DFT results

| crystal | system | method | Bader charge on N in the ground state [e] | QTAIM charge of N in the presence of the core hole, including the hole's charge [e] | ΔN_Bader of the adsorbate (core-hole state minus ground state, overestimates charge transfer) |
|---|---|---|---|---|---|
| bare Cu(111) | N atom (bonded to 2 H and C, and to Cu of the surface) of intact adsorbed (3-aminopropyl)triethoxysilane, coverage 0.67 per nm² | r²SCAN on r²SCAN+rVV10 geometries | -1.19 | -1.28 | 0.43 |